formula  symmetry  system  method  remark  net moment [μB per atom]
TiTa4Mn5  P4/mmm  (110) surface, 8.5 Å film  DFT (r2SCAN)  doubtful  0.50
Cs2NaUCl6  Fm-3m  -  hybrid DFT (HSE06)  -  0.30
Pu2Ni2Sn  P4/mbm  (100) surface, 7.0 Å film  DFT (r2SCAN)  not the ground state  2.12
Ti2NiAl3  P63/mmc  -  optB88-vdW  doubtful  0.24
CrPt5  P4/mmm  -  DFT-LDA  doubtful: the cells may differ in a second way, such as a distortion that only some of them made, so their differences needn't come from the stated change  0.00
Mn3Sn  P63/mmc  (10-10) slab, 4.6 Å film  PBEsol+SOC  doubtful  0.43
Cs2UI5Br  I4mm  -  hybrid DFT (HSE06)  -  0.22
Co6NiAgCu4  Cm  -  DFT (PBEsol)  -  0.87
CoPt5  Cmmm  (010) surface, 17.4 Å film  hybrid DFT (HSE06)  -  0.62
CrRu5Si4  P4/mmm  (110) surface, 8.2 Å film  hybrid DFT (HSE06)  not the ground state  0.25
Hf5Fe4Ga  P4/mmm  -  hybrid DFT (HSE06)  -  0.14
VPd5Cu4  P4/mmm  -  DFT (PBEsol)  -  0.14